DFT results

We ran r2SCAN on NbC (#71) (in the NbB lattice) and found that its average nearest-neighbor distance is 2.210 angstrom and its mean distance between the carbon site and the 2 closest atoms is 2.210 angstrom.
We ran PBEsol on Ti$_{4}$NbCo$_{5}$ (#123) ((100) biaxial strain, ε$_{∥}$ = -2.4%, ε$_{⊥}$ = 0) and found that its average nearest-neighbor distance is 2.477 angstrom, its distance from titanium to the closest atom in its first coordination shell is 2.413 angstrom and its longest Ti–neighbour distance in the first coordination sphere is 2.497 angstrom.
When anti-CdI2-type Ti$_{2}$O (#164) ([0001]–[1$\bar{1}$00] shear strain: +4.5%) is calculated with r2SCAN, the average nearest-neighbor distance is 2.129 angstrom, the distance from titanium to the closest atom in its first coordination shell is 2.129 angstrom and the longest Ti–neighbour distance in the first coordination sphere is 2.174 angstrom.
When DyPo (#166) ((11$\bar{2}$0) biaxial strain, ε$_{∥}$ = +2.4%, ε$_{⊥}$ = 0) is calculated with PBEsol, the average nearest-neighbor distance is 3.214 angstrom, the distance from dysprosium to the closest atom in its first coordination shell is 3.214 angstrom and the longest Dy–neighbour distance in the first coordination sphere is 3.251 angstrom.
When CrWN$_{2}$ (#25) ((001) biaxial strain, ε$_{∥}$ = +1.6%, ε$_{⊥}$ = 0) is calculated with r2SCAN, the average nearest-neighbor distance is 2.128 angstrom, the distance from tungsten to the closest atom in its first coordination shell is 2.123 angstrom and the longest W–neighbour distance in the first coordination sphere is 2.165 angstrom.
We ran r2SCAN on PbSiGe$_{2}$ (#38) (in the SnSiGe$_{2}$ lattice) and found that its average nearest-neighbor distance is 2.453 angstrom and its mean distance between the lead site and the 4 closest atoms is 2.649 angstrom.
When wurtz-stannite Cu$_{2}$ZnGeSe$_{4}$ (in the Cu$_{2}$ZnSiSe$_{4}$ lattice) is calculated with r2SCAN, the average nearest-neighbor distance is 2.376 angstrom and the mean distance between the germanium site and the 4 closest atoms is 2.384 angstrom.
We ran HSE06 on Sc$_{6}$AsN$_{5}$ (#157) ((0001) biaxial strain, ε$_{∥}$ = +1%, ε$_{⊥}$ = 0) and found that its average nearest-neighbor distance is 2.142 angstrom, its distance from arsenic to the closest atom in its first coordination shell is 2.584 angstrom and its longest As–neighbour distance in the first coordination sphere is 2.757 angstrom.
When TiNb$_{3}$CN$_{3}$ (#156) (-3.6% strain along the [11$\bar{2}$0] axis, no transverse cell relaxation) is calculated with r2SCAN, the average nearest-neighbor distance is 2.151 angstrom, the distance from niobium to the closest atom in its first coordination shell is 2.155 angstrom and the longest Nb–neighbour distance in the first coordination sphere is 2.269 angstrom.
When La$_{2}$VNiO$_{6}$ (#148) ((0001) biaxial strain, ε$_{∥}$ = +1%, ε$_{⊥}$ = 0) is calculated with r2SCAN (remark: not the ground state), the average nearest-neighbor distance is 2.049 angstrom, the distance from lanthanum to the closest atom in its first coordination shell is 2.422 angstrom and the longest La–neighbour distance in the first coordination sphere is 2.422 angstrom.
We ran PBEsol on GaCu2Ag (P4/mmm) (on the lattice of AuCu2Ag) and found that its average nearest-neighbor distance is 2.672 angstrom and its mean distance between the gallium site and the 12 closest atoms is 2.718 angstrom.
When Fr$_{2}$PdF$_{5}$ (#123) ((001) biaxial strain, ε$_{∥}$ = +1%, ε$_{⊥}$ = 0) is calculated with r2SCAN, the average nearest-neighbor distance is 2.302 angstrom, the distance from palladium to the closest atom in its first coordination shell is 1.968 angstrom and the longest Pd–neighbour distance in the first coordination sphere is 2.163 angstrom.